DFT results

We ran HSE06 hybrid DFT on O interstitial in amorphous In-Ga-O (In:Ga = 2:1) (site hosting a peroxide anion at net defect charge 0, cation–O distances 1.98 Å (Ga) and 2.26 Å (In) for one atom, 2.22 and 2.24 Å (both In) for the other, electron chemical potential at the CBM, ½O2 reference state) (remark: a learned potential made the glass; not checked against measurements, and a related check on crystals missed; a single hole may be bound too weakly; one site in one model) and found that its charged-state formation energy (q = -1) is 0.64 eV.
When Ru(PF3) on the Al-terminated (100) surface of RuAl is calculated with rev-vdW-DF2 (remark: this method missed its lab check), the formation energy w.r.t. Ru(s) + HF(g) + PH3(g) + H2(g) is -1.80 eV.
We ran RPBE//rev-vdW-DF2 on ring-C6 adsorbed on Ru(10-15) (ring-C6: a ring of bare carbon atoms) (remark: the same calculation in rev-vdW-DF2 missed its lab check) and found that its ΔEf [CH4(g)/H2(g) reference] is 11.36 eV.
We ran RPBE//rev-vdW-DF2 on NH2NH on Mo(110) with 8.9 preadsorbed Cl atoms per nm² (supercell area of 1.12 nm²) (remark: the same calculation in rev-vdW-DF2 missed its lab check on clean surfaces; the layer rearranges into a higher form than its reference, and a lower one may exist) and found that its ΔEf [NH3(g)/H2(g) reference] is 2.53 eV and its adsorption energy difference from the bare surface (positive if weaker) is 1.97 eV.
When self-trapped holes (peroxide, charge state +2) in amorphous In-Zn-O (In:Zn = 1:2) (on atoms within a few Å of an O site at the top of the valence band, originally bonded to Zn at 1.92 Å, Zn at 1.94 Å, In at 2.09 Å, Zn at 2.10 Å, Fermi level at the conduction band minimum, against the perfect film) is calculated with HSE06 (relaxed in HSE06) (remark: a learned potential made the glass; not checked against measurements, and a related check on crystals missed; one site in one model), the charged-state formation energy (q = +2) is 2.96 eV.
We ran r2SCAN+rVV10//rev-vdW-DF2 on SiI2N(C(CH3)(NCH3))(CH3) on NiSi(111) with mixed Ni–Si termination (remark: the same calculation in rev-vdW-DF2 missed its lab check; some starts fell apart, so it may be short-lived) and found that its formation energy relative to CH4(g), NH3(g), SiH4(g), HI(g) and H2(g) is 0.22 eV.
When O interstitial in amorphous In-Zn-O (In:Zn = 1:3) (at a site where it rests at charge 0 as a peroxide ion, with O bonded to Zn at 1.94 Å, Zn at 2.08 Å, Zn at 2.15 Å, and O bonded to Zn at 1.99 Å, Zn at 2.14 Å, Zn at 2.29 Å, Fermi level at the conduction band minimum, against ½O2) is calculated with HSE06 (relaxed in HSE06) (remark: a learned potential made the glass; not checked against measurements, and a related check on crystals missed; one site in one model), the charged-state formation energy (q = 0) is 0.79 eV.
When NH2N/Rh(211) is calculated with r2SCAN+rVV10//rev-vdW-DF2 (remark: the same calculation in rev-vdW-DF2 missed its lab check; the slab's lower magnetic state isn't used), the ΔEf [NH3(g)/H2(g) reference] is 1.00 eV.
We ran DD-PBE0 on a single N-for-O substitution in an amorphous oxide with cation composition In:Ga:Zn = 2:1:1 (averaged across sites, EF at the CBM, relative to half the N2 and half the O2 energies) (remark: a learned potential made the glass; not checked against measurements, and a related check on crystals missed; a single hole may be bound too weakly) and found that its charged-state formation energy (q = 0) is 4.80 eV.
We ran RPBE//rev-vdW-DF2 on cyclo-[C(CCH3)CCHCHCH] on Si-terminated CoSi2(111) (remark: the same calculation in rev-vdW-DF2 missed its lab check) and found that its ΔEf [CH4(g)/H2(g) reference] is 9.73 eV.
When Rh(CH3C(O)CHC(CH2)O)(acac)2 adsorbed on Si-terminated MnP-type RhSi(011) (axes b < a < c) (acac: acetylacetonate) is calculated with r2SCAN+rVV10//rev-vdW-DF2 (remark: the same calculation in rev-vdW-DF2 missed its lab check), the formation energy w.r.t. Rh(s) + CH4(g) + H2O(g) + H2(g) is 14.78 eV.
When CH3CH(CH3)NCH adsorbed on the Al/Co-terminated CoAl(110) surface is calculated with optB88-vdW//rev-vdW-DF2 (remark: the same calculation in rev-vdW-DF2 missed its lab check), the ΔEf (vs. CH4(g), NH3(g), H2(g)) is 2.23 eV.